First-principles data

We ran HSE on Ca on Ga's site next to Fe on Ga's site in wurtzite GaN (P63mc) (charge 0, spin 2, about Cs symmetry, nucleus: Ga with 4 N at 1.93 to 1.98 Å, 3.13 Å from the atom with the most spin, mean of 2 alike) (remark: the isotropic part lacks core polarization) and found that its smallest-magnitude principal value of the ⁶⁹Ga hyperfine tensor is 9.47 MHz, its intermediate-magnitude principal value of the ⁶⁹Ga hyperfine tensor is 10.0 MHz and its ⁶⁹Ga A-tensor eigenvalue of largest magnitude is 11.9 MHz.